First-principles data

[DFT-r2SCAN] a-InGaZnO₄ at a low density of 5.24 g/cm³, Zn atom (bonded to 4 O and 1 H; to 4 O without the defect; 2.01 Å from the defect) at interstitial H (charge -1; as H on metal; nearest metals In at 1.8 Å, Zn at 2.0 Å, Zn at 2.4 Å, Zn at 2.5 Å and In at 3.2 Å) (remark: not checked against measurements; a learned potential made the glass; usually not the lowest form at this charge; without the cell's charged background, about 0.2 eV higher per unit of positive charge; with the core hole its sign may differ): initial-state Zn 1s core-level binding energy shift relative to the Zn average in the defect-free film = -0.09 eV, defect-induced initial-state shift in the Zn 1s binding energy of the same atom = -0.20 eV